Calculated properties

## In2TeSe [P63mc], sheet, 1 layer
LDA+SOC results
remark: doubtful
electron affinity (EA): 4.52 eV

## InN, (11-20) face, 3.5 Å film
PBEsol results
electron affinity (EA): 4.45 eV
observed: InN (P63mc): electron affinity 5.8 eV (approximate)

## MgO, (110)-oriented film, about 7 Å thick, with Zn for the outermost Mg
LDA results
electron affinity (EA): 4.72 eV

## ST12 Ge, (001) face, 10.5 Å film, hydrogen-capped
PBEsol results
electron affinity (EA): 3.90 eV

## BaCaGa4P4 [P-3m1], (11-20) face, 7.9 Å film
r2SCAN results
electron affinity (EA): 3.08 eV

## InGaAl2N4 [Cm], (010) face, 8.1 Å film
LAK results
electron affinity (EA): 3.72 eV

## rocksalt KF, (001) face, 15.9 Å film
PBE+D3 results
electron affinity (EA): 0.76 eV

## Ba3GaN3 [P6_3/m], (0001) face, 5.7 Å film
LAK results
electron affinity (EA): 1.89 eV

## rock-salt NaCl [Fm-3m], (110) surface, 12.1 Å film
PBE+D3(BJ) results
electron affinity (EA): 1.99 eV
observed: NaCl (Fm-3m): electron affinity 0.5 eV

## In4Ga2Se5S [Cm], freestanding sheet, 1 layer
LDA results
remark: doubtful
electron affinity (EA): 4.58 eV

## rutile MgF2, (110) face, 13.1 Å film
PBEsol results
electron affinity (EA): 3.01 eV

## WRuO4 [P-42_1m], (001) face, 17.0 Å film
PBE results
electron affinity (EA): 5.07 eV

## In2O3 [Pbcn], (010) face, 11.2 Å film
PBE results
electron affinity (EA): 6.08 eV
observed: In2O3 (Ia-3): electron affinity 4.5 eV

## W4S3O5, v_O^{×} defect (site 3 of 4) in a sheet, 36-atom cell
LDA results
remark: doubtful
electron affinity (EA): 4.58 eV

## Mg3ZnO4 [C2/m], (010) surface, 7.5 Å film
PBE results
electron affinity (EA): 3.37 eV

## Mg3ICl5 [P31m], freestanding sheet, 1 layer
HSE06@PBE results
electron affinity (EA): 1.77 eV

## GaSb, (110) face, 8.8 Å film
PBE+rVV10L results
electron affinity (EA): 4.07 eV
observed: electron affinity 4.06 eV (single crystal, (110) face, photoelectric threshold minus gap)

## YScInN3, (010)-oriented film, about 7 Å thick (on the ordered crystal's own axes)
PBE results
electron affinity (EA): 2.69 eV

## SiO2, (001)-oriented film, about 9 Å thick, with Te for the outermost O
HSEsol results
electron affinity (EA): 3.89 eV

## MgMnZn2Cl8, freestanding sheet
HSE06 results
electron affinity (EA): 3.10 eV

## antifluorite Na2S [Fm-3m], (110) surface, 11.6 Å film
HSE06@PBE results
electron affinity (EA): 2.20 eV

## Al6As4SbP [Cm], (010) face, 18.4 Å film
r2SCAN results
electron affinity (EA): 4.32 eV

## PbO, freestanding sheet
SCAN results
electron affinity (EA): 1.93 eV

## GaAlPSb, (11-20)-oriented film, about 8 Å thick (on the ordered crystal's own axes)
PBE results
electron affinity (EA): 3.88 eV

## B3 AlP, (110) face, 11.7 Å film
r2SCAN results
electron affinity (EA): 4.39 eV

## CdAs, (010)-oriented film, about 8 Å thick, with Bi for the outermost As
PBEsol results
electron affinity (EA): 3.86 eV

## CuGaBr4 [P2/m], freestanding sheet, 2 layers
PBE+D3(BJ) results
electron affinity (EA): 4.82 eV

## LiSbTe2 [P-3m1], (10-10) surface, 11.1 Å film
r2SCAN results
electron affinity (EA): 4.14 eV

## CdBiS2Br [C2/m], (010) face, 8.0 Å film
PBEsol results
electron affinity (EA): 4.28 eV

## half-Heusler YAuSn, (110) face, 4.7 Å film
HSE06@PBE results
electron affinity (EA): 3.18 eV

## α-SnS, (010) face, 8.0 Å film
LDA results
electron affinity (EA): 4.30 eV
observed: SnS (Pnma): electron affinity 3.65 eV (single crystal, 300 K, XPS and IPES)

## GaAl4P5 [I-4], (100) face, 8.7 Å film
PBEsol+D3(BJ) results
electron affinity (EA): 4.92 eV